DFT results

Q: What does harmonic transition-state theory on optB88-vdW//rev-vdW-DF2 give for the surface reaction NH3* → NH2* + H* over Ru(0001) in the presence of 1.9 adsorbed acac groups per nm² (1.59 nm² cell, acac: acetylacetonate) (remark: the same calculation in rev-vdW-DF2 missed its lab check on clean surfaces' barriers; the barrier may be too high, as the path starts above the reactants' lowest state; any barrier to entering the layer is left out)?
A: The log10 of the reaction probability per collision from the gas (300 °C, if the layer doesn't block it) is -3.2.